## Pb4SSe2Te (Cccm)
r2SCAN results
remark: doubtful
k at 589 nm: 1.886

## Cs3SF (Pm-3m)
DSH results
k at 589 nm: 0.000

## GaIn5P3Sb3 (Pmm2)
PBEsol results
remark: doubtful
k at 589 nm: 1.271

## AgSnTlS3 (Cmcm), -1.6% biaxial strain in the (001) plane
PBEsol results
remark: doubtful
k at 589 nm: 1.794

## Al2Sr4Ge2AsP (Pm)
PBEsol results
remark: doubtful
k at 589 nm: 2.260

## Cu2CaAs2 (P4/nmm)
r2SCAN+rVV10 results
remark: doubtful
k at 589 nm: 1.297

## Mo4W5Ta (P4/mmm), biaxially strained by +3% in the (001) plane
r2SCAN results
remark: doubtful: two programs disagree under PBEsol
k at 589 nm: 3.573
k at 193 nm: 3.207

## CuCoW (I4mm), in the unit cell of WRuCu
r2SCAN results
remark: doubtful: two programs disagree under PBEsol
k at 589 nm: 3.731